| Formula | Functional | Result |
|---|---|---|
| O adsorbed on the Hf/Nb/Hf(0001) sandwich structure | HSE06 (VASP, free layers: 2, k points: 12, layers: 4) | O adsorption energy at 1/4 ML coverage -6.63 eV |
| oxygen on Re(0001) at -0.4% strain | r2SCAN (our DFT code, cutoff ev: 450, free layers: 2, k points: 12, layers: 4) | O adsorption energy at 1/4 ML coverage -3.81 eV; work function shift at 1/4 ML coverage 0.11 eV |
| O/Ir(1 ML)/Pd/Cu(111) (ε = +4.2%) | HSE06 (our DFT code) | O adsorption energy at 1/4 ML coverage -2.33 eV; work function shift at 1/4 ML coverage 0.15 eV |
| O on Ag(111) under -2% strain | r2SCAN (VASP, free layers: 2, layers: 4) | O adsorption energy at 1/4 ML coverage -0.53 eV; work function shift at 1/4 ML coverage 1.26 eV |